Computed values

HSE06 predicts that NiCo3As3S5 in R3 has a computed band gap of 0.00 eV. r2SCAN predicts that SrPtSn in Pnma has a states at the Fermi level of 0.39 per eV per atom. r2SCAN gives ScZrPd2Zn2 in P-3m1 an interband ε2 (0.5 eV) of 92, an interband ε2 (0.75 eV) of 61, an interband ε2 (1 eV) of 43, an interband ε2 (1.25 eV) of 24, an interband ε2 (1.5 eV) of 17 and an interband ε2 (2 eV) of 16. r²SCAN+U predicts that K₃NiBrF₆ in P4/mbm has an electrons per atom (filled shells, F 2p) of 5.6 and a band centre from the valence band top (filled shells, F 2p) of -2.87 eV. r²SCAN+rVV10 predicts that BaAgP in P6₃/mmc has a distance to the next valence band of 0.00 eV. r2SCAN predicts that Y₂PdGe₃ in P6/mmm has an energy of formation of -0.88 eV per atom. r2SCAN gives Tc₂O₂F₃ in C2/c a nearest neighbours (Tc–O) of 1.94 Å and a nearest neighbours (Tc–F) of 2.03 Å. r²SCAN+U gives Li₄CuOsO₆ in C2 a mean Bader basin volume (Li) of 2.9 Å³, a mean Bader basin volume (Cu) of 8.8 Å³, a mean Bader basin volume (Os) of 9.8 Å³ and a mean Bader basin volume (O) of 13.0 Å³.